Calculated properties

ωB97M-V/C-PCM//B3LYP-D4 run on acid hydrolysis of the In–N bond in the InN cluster model InCl2(H2O)-NHIn(OH)2(H2O) by aqueous H3O⁺, 1 M etchant, +3 explicit H2O, hydrolytic cleavage (remark: this method missed its lab check; includes the metal's uptake of water; the metal may hold too few waters; forms with a further bridge, which can be much lower, were left out) finished: Gibbs energy of the reactant complex relative to the separated reactants (25 °C) = -93.3 kJ/mol, Gibbs energy of the transition state relative to the separated reactants (In-N breaks and H transfer, 25 °C) = -18.5 kJ/mol, Gibbs energy of the product complex relative to the separated reactants (25 °C) = -89.6 kJ/mol
r²SCAN-D4/SMD//B3LYP-D4 run on the aqueous cleavage of the Zn-O bond of Zn(OH)(H2O)2-OZn(OH)(H2O)2 (a cluster model of an oxide of In, Ga, Zn or Sn, such as IGZO or ITO) by two HF, 3 further explicit waters, etchant at 1 mol/L, its parts already together, a path on which the metal first binds the new group (remark: this method missed its lab check; includes the metal's uptake of water; the metal may hold too few waters; forms with a further bridge, which can be much lower, were left out) finished: Gibbs energy of the reactant complex relative to the separated reactants (25 °C) = -72.9 kJ/mol, Gibbs energy of the first transition state relative to the separated reactants (Zn-F forms, 25 °C) = -58.0 kJ/mol, Gibbs energy of the first intermediate relative to the separated reactants (with the bond whole and a new group other than water on the metal, 25 °C) = -79.8 kJ/mol, Gibbs energy of the second transition state relative to the separated reactants (Zn-F forms, 25 °C) = -56.2 kJ/mol, Gibbs energy of the second intermediate relative to the separated reactants (with the bond whole and a new group other than water on the metal, 25 °C) = -79.7 kJ/mol, Gibbs energy of the third transition state relative to the separated reactants (H transfer, 25 °C) = -56.5 kJ/mol
LC-ωPBE-D3(BJ)/SMD//B3LYP-D4 run on Si(NHSiH3)3-NH2 + HO2⁻ (O-O intact) in aqueous solution, Si-N bond cleavage (silicon nitride cluster model), explicit solvation by 3 further H2O, 1 mol dm⁻³ etchant, by an associative mechanism (remark: this method missed its lab check) finished: Gibbs energy of the reactant complex relative to the separated reactants (25 °C) = 15.0 kJ/mol, Gibbs energy of the first transition state relative to the separated reactants (Si-O forms, 25 °C) = 40.0 kJ/mol, Gibbs energy of the first intermediate relative to the separated reactants (adduct, 25 °C) = 23.6 kJ/mol, Gibbs energy of the second intermediate relative to the separated reactants (adduct, 25 °C) = 14.9 kJ/mol, Gibbs energy of the product complex relative to the separated reactants (25 °C) = -21.4 kJ/mol
r²SCAN-D4/SMD//B3LYP-D4 run on the aqueous oxidation of the Ge-Ge bond of GeH2(OH)-GeH3 (a cluster model of germanium) by ClO⁻, 3 further explicit waters, etchant at 1 mol/L, multistep oxidation (remark: this method missed its lab check) finished: Gibbs energy of the reactant complex relative to the separated reactants (25 °C) = 18.3 kJ/mol, Gibbs energy of the intermediate relative to the separated reactants (adduct, 25 °C) = 30.3 kJ/mol, Gibbs energy of the second transition state relative to the separated reactants (Ge-O forms, Ge-Ge breaks and O-Cl breaks, 25 °C) = 50.9 kJ/mol, Gibbs energy of the product complex relative to the separated reactants (25 °C) = -329.1 kJ/mol